Calculated properties

Crystal; Space group; System; Method; Remark; Surface energy γ [J/m2]
(10-11) hexagonal Au3LaSi2 surface; P6/mmm, #191; -; r²SCAN; perhaps lowered by a distortion; 0.73
(01-15) rhombohedral P3Y4 surface; R-3m, #166; -; r²SCAN; -; 0.97
CaCuIn2; Cmcm; (010) surface; GGA-PBEsol; -; 0.74
(013) inverse spinel diiron nickel tetraoxide surface; Imma, #74; -; r²SCAN; may be polar; 1.60